DFT results

NiAl [Pm-3m], defect complex of Si_Al with off-centre O_Ni, CsCl-type, 108-site supercell, r = 3.79 Å (lattice-site spacing 4.75 Å), sharing 1 host neighbour(s), O environment 4 Al, 1 Ni by r2SCAN → shortest O-Al distance 1.95 Å, displacement of O off the lattice site 1.20 Å